Calculated properties

Q: What does LDA on r2SCAN+rVV10 geometries give for an (110)-oriented 180° domain boundary in polar orthorhombic Hf$_{0.5}$Zr$_{0.5}$O$_2$, space group Pca2_1 (with the tetragonal pattern reversed and the polar layers in register, cations ordered in planes that alternate along b) (remark: not checked against measurements)?
A: The wall energy is 158.1 mJ/m² and the barrier for the whole wall to move one step (with oxygen crossing the cation plane) is 55.0 mJ/m².

Q: What does rev-vdW-DF2 give for subsurface interstitial P under the Al(111) surface (2.0 P atoms/nm², most stable site 2.15 to 4.3 Å deep) (remark: a host atom moved far off its site; metastable, as a structure with a displaced host atom lies lower)?
A: The vibrational frequency of P in the fixed host (lowest of three modes) is 190 cm⁻¹, the vibrational frequency of P in the fixed host (middle of three modes) is 199 cm⁻¹ and the vibrational frequency of P in the fixed host (highest of three modes) is 328 cm⁻¹.

Task: estimate the r2SCAN+rVV10 result for the reaction OH* + FC6H4NH2 → C6H5FN* + H2O on a-Al$_2$O$_3$ (7.2 OH/nm²) (1.11 nm² cell) (remark: one patch of a glass that a learned potential made; the slab has a lower form).
Answer: length of the new Al-N bond in the product 1.84 Å

Q: What does GGA-PBEsol give for the Σ3 [1$\bar{1}$0] (11 11 $\bar{4}$)/(1 1 16) asymmetrical tilt grain boundary in bcc tungsten (remark: the same calculation in r2SCAN missed its lab check)?
A: The grain boundary energy is 1.803 J/m².

Q: What does a mean-field microkinetic model on r2SCAN+rVV10//rev-vdW-DF2 (worse than guessing on published processes) give for the IrCp(CO)2/HCOOH thermal ALD process for Ir on Ir(111) (doses: 10 Pa for 2 s then 100 Pa for 10 s, with 5 s purges) (remark: this model missed its lab check; the precursor already loosens a ligand as it lands; the model has no sink for the precursor's carbon, so any that stays limits growth; no growth of Ir, with solid C favoured; that may be false, as this functional puts deposition too far uphill)?
A: The net Ir growth per cycle (100 °C) is 0.00 atoms/nm², the net Ir growth per cycle (200 °C) is 0.00 atoms/nm², the net Ir growth per cycle (300 °C) is 0.00 atoms/nm² and the net Ir growth per cycle (400 °C) is 0.00 atoms/nm².

Task: estimate the RPBE result for 2-atom Ag nucleus on a Ru(0001) substrate (lowest form found, unreacted with the surface) (remark: the same calculation in r2SCAN+rVV10 missed its lab check).
Answer: binding energy per atom against isolated adatoms (positive if bound) 0.01 eV, energy to detach one atom as an isolated adatom 0.03 eV, energy per atom relative to the bulk metal -0.14 eV and binding energy per atom against free atoms (positive if bound) 2.16 eV

Task: estimate the PBE0-D3(BJ)/SMD//B3LYP-D4 result for the aqueous cleavage of the Si-O bond of Si(OH)2F-OSi(OH)3 (a cluster model of SiO2) by water (helped by HF) (3 further explicit waters, etchant at 1 mol/L, associative path) (remark: this method missed its lab check; in ωB97M-V/SMD it lies below a neighboring minimum, so is no barrier from that side).
Answer: Gibbs energy of the first transition state relative to the separated reactants (Si-O forms, 25 °C) 43.6 kJ/mol

Q: What does RPBE give for the Σ13(510)[001] symmetric tilt GB in fcc Ag (remark: the same calculation in r2SCAN missed its lab check)?
A: The grain boundary energy is 0.434 J/m².

Task: estimate the r2SCAN on r2SCAN+rVV10 geometries result for a C atom (in a molecule with no bond to the surface; bonded to H and 2 C; one of 2 alike) of intact adsorbed pyrrole on low-cristobalite SiO$_2$ (101) facet terminated by single silanols at 4.9/nm² (coverage 0.61 per nm²).
Answer: Bader charge of C (ground state) -0.03 e, Bader charge of C (with the core hole, counting its charge) -1.23 e and adsorbate's gain of Bader electrons with the core hole (which overstates the charge transfer) 0.07

Q: What does scalar-relativistic LDA give for a single gas-phase pair of neutral F and Mo atoms (lowest electronic state found, spin-unrestricted) (remark: unlike r2SCAN's)?
A: The net number of unpaired spins (1.4 Å apart) is 3.

Q: What does r2SCAN+rVV10//rev-vdW-DF2 give for SiI3 adsorbed on Mo(321) (remark: the same calculation in rev-vdW-DF2 missed its lab check; some starts fell apart, so it may be short-lived)?
A: The formation energy (against HI(g), SiH4(g) and H2(g)) is -5.09 eV.

Task: estimate the LDA on r2SCAN+rVV10 geometries result for an unsupported w-AlN(0001) film (P6_3mc, 6 cation layers) (2×2 cell, with 3 × (F⁻ added on the positive face and H⁺ added on the negative face) per 33 Å² cell) (remark: not checked against measurements).
Answer: surface energy (mean of both faces, relative to the crystal and free HF at 0 K) -0.1 J/m2, energy relative to the bulk wurtzite (P63mc) phase and free HF at 0 K -15.0 meV per cation and energy change from the bare film (per pair of charges put on the faces, taking up HF, negative if favorable) -5.265 eV

Q: What does r²SCAN give for near-interfacial V_O in an amorphous Al$_2$O$_3$/InGaZnO$_4$ bilayer, both layers amorphous (2.0 Å into the amorphous Al2O3 from interface 2, at a site bonded to 2 Al, Fermi level at the VBM of amorphous InGaZnO4, against O2 molecules) (remark: one site in one model; not checked against measurements)?
A: The formation energy (charge +1) is 4.06 eV and the formation energy (charge 0) is 6.12 eV.

Q: What does r2SCAN+rVV10 give for a C atom (bonded to 2 F and 2 C; one of 4 alike) of intact adsorbed octafluorocyclobutane on clean monoclinic HfO$_2$($\bar{1}$11) slab (coverage 0.76 per nm²)?
A: The shortest bond length C-F is 1.33 Å, the longest bond length C-F is 1.34 Å, the bond length C-C is 1.57 Å and the height above the adsorbate-free surface's top heavy atom is 3.5 Å.

Task: estimate the DLPNO-CCSD(T)/CBS//B3LYP-D4 plus ωB97M-V/SMD solvation result for the aqueous reaction H3PO4 + SiH(OSiH3)3 → P(O)(OH)2(OSiH(OSiH3)2) + SiH3(OH) (undissociated molecules at 1 mol/L in pure water, no explicit solvent) (remark: checked against only a few measurements).
Answer: Gibbs energy of reaction at 25 °C 14.3 kJ/mol

Q: What does rev-vdW-DF2 on r2SCAN+rVV10 geometries give for single K atom on freestanding monolayer 1H-WS$_2$ with a V_W defect (remark: not checked against measurements)?
A: The barrier to pass through the sheet from where it lands is 2.94 eV.

Q: What does r2SCAN+rVV10 give for wurtzite AlN with Sc on 8.33% of the cation sites ((0001) film at -3% biaxial strain, one quasi-random Al44Sc4N48 cell, single domain) (remark: not checked against measurements)?
A: The piezoelectric constant d33,f of a clamped film (along its normal) is 2.65 pm/V.

Task: estimate the PBEsol + Kubo-Greenwood result for Sc$_{20}$Al$_{80}$ in the amorphous state (melt-quenched, atoms at rest) (remark: the same calculation in r2SCAN missed its lab check on glasses; a learned potential made the glass).
Answer: residual resistivity 91.5 μΩ cm

Q: What does ωB97M-V//ωB97X-D3(BJ) give for e + CHFBrI → Br + CHFI+ + 2e (dissociative ionization, gas phase)?
A: The thermochemical threshold energy at 0 K is 10.77 eV.

Q: What does PBE0-D3(BJ)//ωB97X-D3(BJ) give for the gas-phase dissociative electron attachment e⁻ + MoCpH(CO) → MoH(CO)⁻ + Cp (remark: not checked against measurements; a ground state's spin is unsure)?
A: The thermochemical threshold energy at 0 K is 2.82 eV.

Task: estimate the ωB97X-D3(BJ) result for gaseous HfCl3(NiPr2)⁺ (doublet, cation of: trichloro(diisopropylamido)hafnium).
Answer: Hirshfeld charge on the Hf atom 0.72 e, Hirshfeld charge on each Cl atom -0.10 e, Hirshfeld charge on the diisopropylamido ligand 0.58 e, Hirshfeld spin population on the Hf atom 0.04, Hirshfeld spin population on each Cl atom 0.00 and Hirshfeld spin population on the diisopropylamido ligand 0.94

Task: estimate the GGA-PBEsol result for the band of the symmetric Si-H stretch of SiH3 bonded to Ge (2 modes per cell) at the reacting site after the step Si2H6(g) → SiH3* + SiH3* (at the two atoms of one dimer (bare Ge and bare Ge)) on otherwise H-passivated Si(001)-(2×1) surface (2.4 nm² cell) (remark: the product may have lower forms).
Answer: harmonic wavenumber (intensity-weighted mean) 2130 cm-1

Q: What does GGA-PBEsol give for Al on Zr's site in a stack of orthorhombic Hf0.5Zr0.5O2 between W(001) electrodes with 6.0 more O per nm² (3.1 Å from the electrode's outer plane at interface 1, in the orthorhombic Hf0.5Zr0.5O2, at a site bonded to 7 O, 7.5×10¹³ per cm²) (remark: one site in one model; only its sign was checked against measurements)?
A: The shift of the electron barrier (positive if the effective work function rises) is -0.06 eV.

Q: What does ωB97M-V with measured sublimation enthalpies and rev-vdW-DF2's formation energy of the solid give for the reaction Co(Me-amd)2(g) + 2 SiH3CH3(g) → CoSi2(s) + 2 CH3NC(CH3)NCH2(g) + C2H4(g) + 5 H2(g) (Me-amd: N,N'-dimethylacetamidinate) (remark: this method missed its lab check)?
A: The reaction enthalpy at 298 K is 1.61 eV.